With SCAN, we obtain for Al1 Cl2 Cr1 O2 (space group Pmm2) (remark: doubtful) a hole effective mass (harmonic mean over directions) of 1.230 m₀.